Calculated properties

Compound & System & Method & Remark & Result \\
\hline
atomic N adsorbed on hydroxylated monoclinic HfO2(-111), with 2.3 terminal OH and 2.3 bridging OH per nm² & coverage 0.76 per nm² & r2SCAN+rVV10 & not checked against measurements; a bond of the surface opens & adsorption energy E_ads (negative = exothermic) -1.66 eV; adsorption energy relative to ½ N₂ 3.13 eV \\
gaseous Pt(CO)2(OH2)⁺ & doublet, cation of: aquadicarbonylplatinum & ωB97X-D3(BJ) & a structure keeps a stray imaginary mode & zero-point energy correction 1.083 eV; highest harmonic frequency 3897 cm-1 \\
polar o-Hf₀.₅Zr₀.₅O₂ co-doped with cation-site Gd (3.12%) and anion-site F (1.56%) & stress-free, one quasi-random Zr16Hf15GdO63F cell, uniform polarization reversal through the tetragonal structure & LDA & not checked against measurements & polarization reversal barrier 54.0 meV per formula unit; E_reversed − E_initial (dopants fixed in place) 3.9 meV per formula unit; ½ΔP on switching, c-axis component 54.6 μC/cm² \\
4H-carborundum & boron-for-silicon substitution neighboring a carbon vacancy, 4H polytype, charge 0, spin 1/2, on the hexagonal site of C and the quasi-cubic site of Si, about Cs symmetry, nucleus: Si with 4 C at 1.88 Å, 3.04 Å from the atom with the most spin, mean of 2 alike & HSE06 & the isotropic part lacks core polarization & isotropic hyperfine interaction with the ²⁹Si nucleus -25.7 MHz; anisotropic HF interaction constant b for ²⁹Si (defined by A∥ = a + 2b) -2.17 MHz \\
bare Mo(110) & MoO2Cl2 adsorbed on a full inhibitor layer of trimethoxy(propyl)silane (bound by Si(nPr)(OMe)3 → SiC5H13O2* + CH2O* + ½ H2; 2.0 per nm²), less one molecule per cell,, 1.54 nm² cell & transition-state theory on optB88-vdW//r2SCAN+rVV10 & not checked against measurements; with estimated vibrations & molecular desorption activation energy from the local Arrhenius slope at 400 °C 4.85 eV; log10 of the first-order rate constant for molecular desorption in s⁻¹ at 250 °C -28.6; log10 of the first-order rate constant for molecular desorption in s⁻¹ at 400 °C -18.2; log10 of the first-order rate constant for molecular desorption in s⁻¹ at 550 °C -11.6 \\
gas-phase abstraction Ru(CH2CHCHCH2)(PhEt) + H → Ru(cyclo[C(CH2CH2)CHCHCHCHCH])(CH2CHCHCH2) + H2 & PhEt: ethylbenzene & ωB97X-D3(BJ) & - & entropy of reaction at 298 K and 1 bar 21.0 J/(mol K); zero-point vibrational energy contribution to the heat of reaction -12.7 kJ mol⁻¹ \\
the aqueous equilibrium [Ga(H2O)6]³⁺ + C3H3N2⁻ ⇌ [Ga(C3H4N2)(OH)(H2O)4]²⁺ + H2O & ligand, in any protonation state: imidazole & r2SCAN-D4/SMD//B3LYP-D4 with no outer waters & the same calculation in ωB97M-V/SMD missed its lab check; the method's mean absolute error on like measurements is 8.8 log units & base-10 logarithm of the binding constant K at 25 °C 27.1 \\
wurtzite AlN co-doped with Mg (25% of cation sites) and Ta (12.5% of cation sites) & (0001) film at -1% biaxial strain, one quasi-random Al30Mg12Ta6N48 cell & r2SCAN+rVV10 & - & mean qB(Al) 2.50 e; mean qB(Ta) 2.50 e; mean qB(Mg) 1.69 e; mean qB(N) -2.29 e \\